Computed values

Within PBEsol, Ni3Co3Cr2S8 (F222) is found to have a magnetic moment per atom of 0.2 Bohr magnetons per atom. The point defect Br_{Mg} in cubic magnesium peroxide (1 in every 8 substituted) was studied in r2SCAN, where its ΔE_sub equals 10.2 eV. a (001)-oriented Ta2Ti3C4 surface (C2/m) (19.6 Å thick film) was studied in vdW-DF-C09, where its E_vac − E_F equals 3.4 eV. Within HSE06, CsRbNb2N4 (F-43m) is found to have a longitudinal wave velocity of the polycrystalline aggregate of 5.824 km s⁻¹, an isotropic aggregate V_S of 2.703 km s⁻¹ and a Debye temperature from elastic wave velocities of 325.6 K. Within HSEsol, Ni7Mo6 (R-3m) is found to have a near-Fermi-level density of states (DOS, window half-width ≈ 0.4 eV) of 0.785 states/eV per atom. The point defect O_{i} (q = 0) in Al2MgBa2As4 (C2/m) (36-atom supercell) was studied in HSE06, where its calculated largest energy gap near the Fermi level equals 1.116 eV and its calculated occupied-unoccupied gap equals 1.116 eV. A 2D sheet of HfSeTe (P21/m) (1L nanosheet) was studied in r2SCAN+D3(BJ), where its cleaving energy equals 0.3 J/m2. The point defect Va_{Ru} (q = 0) (8-fold site) in GaRu3Sc4 (R-3m) (32-atom supercell, referenced to the pure elements) was studied in LAK (remark: doubtful: it includes the strain energy of another functional's geometry), where its E_f equals 1.8 eV. Within r2SCAN+D3(BJ)-ATM, the (101) surface of ThNCl (P4/nmm) (10.5 Å film) is found to have an E_vac − E_CBM of 1.4 eV. The point defect Va_{La} (q = 0) in Ni4LaSi (Cmmm) (36-atom supercell, referenced to the pure elements) was studied in MS0 (remark: doubtful: it includes the strain energy of another functional's geometry), where its E_f equals 4.4 eV. a (100)-oriented Zn2AuMn surface (I-4m2) (6.0 Å thick film) was studied in HSE06, where its E_vac − E_F equals 4.2 eV. Within r2SCAN, the point defect Va_{Ni} (q = 0) (next to 6 Au and 6 Ni) in Au2Ni7 (P-31m) (27-atom supercell) is found to have a mean outward NN displacement Δr around the defect of -0.011 angstrom and a maximum host-atom displacement Δr_max of 0.028 angstrom.